First-principles data

r2SCAN+D3(BJ) predicts that a neutral Ag-on-Cu antisite in AgCu3O2 (R-3m) (24-atom cell, from the pure elements) has a formation energy E_f of 0.6 eV.

MACE-MPA-0 (machine-learned potential) predicts that a neutral vacant N site (Va_N) (next to 2 Hf, 2 Nb and 2 Zr) in monoclinic Hf2Zr3NbN6 (P2/m) (24-atom cell, from the pure elements) has a formation energy E_f of 2.5 eV.

PBEsol gives a neutral H interstitial in Sr3AsCl3 (Pm-3m) (28-atom cell, from the pure elements) a formation energy E_f of 1.1 eV.

PBE gives a neutral vacant S site (Va_S) (next to 1 Sn and 2 Zr) in orthorhombic ZrSnS4 (Imma) (24-atom cell, from the pure elements) (remark: doubtful: it includes the strain energy of another functional's geometry) a formation energy E_f of 1.5 eV.

PBEsol+D3 gives a neutral Al vacancy (site 1 of 3) in Na7Al3O8 (P-1) (36-atom cell, from the pure elements) (remark: doubtful: it includes the strain energy of another functional's geometry) a formation energy E_f of 12.1 eV.

AM05 gives neutral H at an interstitial site (H_i) in tetragonal B2PAs (P-4m2) (32-atom cell, from the pure elements) (remark: doubtful: it includes the strain energy of another functional's geometry) a formation energy E_f of 2.2 eV.

PBEsol gives neutral C at an interstitial site (C_i) in hexagonal Sc6CdIn (P-6m2) (24-atom cell, from the pure elements) a formation energy E_f of -2.0 eV.

PBEsol gives a neutral vacant In site (Va_In) in tetragonal RbAu4In2 (I4/mcm) (28-atom cell, from the pure elements) a formation energy E_f of 1.6 eV.

LDA gives neutral interstitial Cu (Cu_i) in chalcopyrite CuGaSe2 (I-42d) (32-atom cell, from the pure elements) a formation energy E_f of 2.0 eV.

PET-OMat-S (machine-learned potential) predicts that a neutral Sn vacancy in L12 Pd3Sn (Pm-3m) (32-atom cell, Sn-rich) has a formation energy E_f of 3.3 eV.

PET-OMat-S (machine-learned potential) gives neutral interstitial S (S_i) in triclinic Sn4S5Se3 (P1) (24-atom cell, from the pure elements) (remark: doubtful: it includes the strain energy of another functional's geometry) a formation energy E_f of 1.8 eV.

PBEsol gives a neutral vacant Si site (Va_Si) (site 1 of 2) in monoclinic Sn3GeSi2N8 (Pm) (28-atom cell, from the pure elements) a formation energy E_f of 10.3 eV.

PBEsol gives a neutral vacant O site (Va_O) (next to 1 Si) in sillimanite (Al2SiO5) (32-atom cell, from the pure elements) a formation energy E_f of 6.3 eV.

PET-OMat-S (machine-learned potential) predicts that a neutral S vacancy (site 3 of 3) in Zn5S3Se2 (Cm) (30-atom cell, from the pure elements) has a formation energy E_f of 3.6 eV.

PBE gives a neutral Cs vacancy in Cs2AgInCl6 double perovskite (Fm-3m) (30-atom cell, from the pure elements) (remark: doubtful: it includes the strain energy of another functional's geometry) a formation energy E_f of 4.7 eV.

PET-OMAD-S (machine-learned potential) predicts that a neutral vacant Li site (Va_Li) in tetragonal LiIrGa2 (I4/mmm) (under +1.5% of biaxial strain in the (001) plane, 32-atom cell, from the pure elements) has a formation energy E_f of 0.8 eV.

MACE-MPA-0 (machine-learned potential) gives a neutral vacant Si site (Va_Si) in beta-Si3N4 (P63/m) (28-atom cell, N-rich) a formation energy E_f of 8.9 eV.

SevenNet-l3i5+D3(BJ) (machine-learned potential) predicts that a neutral vacant Se site (Va_Se) (site 2 of 2) in γ-InSe (28-atom cell, Se-rich) has a formation energy E_f of 2.0 eV.

r2SCAN predicts that a neutral Ge antisite on the Si site (Ge_Si) (site 2 of 2) in orthorhombic GeSi3O8 (Cmmm) (24-atom cell, from the pure elements) (remark: doubtful: it includes the strain energy of another functional's geometry) has a formation energy E_f of 3.1 eV.

SevenNet-l3i5 (machine-learned potential) predicts that a neutral C vacancy (site 2 of 2) in Ti6AlSiC4 (P-6m2) (48-atom cell, from the pure elements) has a formation energy E_f of 1.9 eV.

PET-OMat-S (machine-learned potential) predicts that a neutral Zr interstitial in ZrC (R3m) (28-atom cell, C-rich) (remark: doubtful: it includes the strain energy of another functional's geometry) has a formation energy E_f of 3.8 eV.

MACE-MPA-0+D3(BJ) (machine-learned potential) predicts that a neutral vacant Si site (Va_Si) (site 1 of 3) in trigonal SiC (P3m1) (24-atom cell, C-rich) has a formation energy E_f of 3.7 eV.

LDA predicts that a neutral vacant O site (Va_O) (site 6 of 6) in orthorhombic HfZr3O8 (Pmm2) (24-atom cell, from the pure elements) (remark: doubtful: it includes the strain energy of another functional's geometry) has a formation energy E_f of 6.5 eV.

PET-OMat-S (machine-learned potential) gives a neutral Ge antisite on the C site (Ge_C) (site 2 of 5) in trigonal GeSi5C5Sn (P3m1) (36-atom cell, from the pure elements) a formation energy E_f of 1.7 eV.

MACE-MPA-0+D3(BJ) (machine-learned potential) predicts that a neutral vacant Al site (Va_Al) in rhombohedral Sc2GaAlO6 (R3) (40-atom cell, from the pure elements) has a formation energy E_f of 11.9 eV.

WC gives a neutral N interstitial in w-BN (P63mc) (36-atom cell, B-rich) (remark: doubtful: it includes the strain energy of another functional's geometry) a formation energy E_f of 11.4 eV.

SevenNet-0 (machine-learned potential) predicts that neutral interstitial Mg (Mg_i) in orthorhombic MgTa2O6 (Pmn21) (36-atom cell, from the pure elements) has a formation energy E_f of -1.0 eV.

PBEsol predicts that a neutral vacant Mo site (Va_Mo) in tetragonal WMoO6 (P4mm) (32-atom cell, from the pure elements) (remark: doubtful) has a formation energy E_f of 17.7 eV.

LDA gives a neutral Cu vacancy in IrCoCuAl3 (P4mm) (24-atom cell, from the pure elements) (remark: doubtful: it includes the strain energy of another functional's geometry) a formation energy E_f of 0.7 eV.

r2SCAN predicts that a neutral Se vacancy in Cd4S3Se (Pmm2) (32-atom cell, from the pure elements) has a formation energy E_f of 3.0 eV.

PBE gives a neutral Al vacancy in Mo6AlSi (Pm-3) (32-atom cell, from the pure elements) a formation energy E_f of 3.4 eV.

MACE-MPA-0 (machine-learned potential) gives a neutral vacant S site (Va_S) (site 1 of 3) in trigonal Zn2SSe (P3m1) (48-atom cell, from the pure elements) a formation energy E_f of 3.6 eV.